DFT results

Crystal & Symmetry & System & Method & Remark & Highest zone-center phonon frequency [cm-1] \\
\hline
In$_2$Al$_2$PAs$_3$ & R3m & shear strain of +2.25% between the [1$\bar{1}$00] and [11$\bar{2}$0] directions & r²SCAN & without LO-TO splitting & 373 \\
HfCo2Ga & Fm-3m & - & MACE-MPA-0 (machine-learned potential) & without LO-TO splitting & 202 \\
Pb3MgSe2Te2 & R3m & +2% biaxial strain in the (10-10) plane, other dimensions held & r²SCAN & without LO-TO splitting & 203 \\
BaV$_2$PdO$_8$ & P$\bar{3}$ & - & r²SCAN & without LO-TO splitting & 944 \\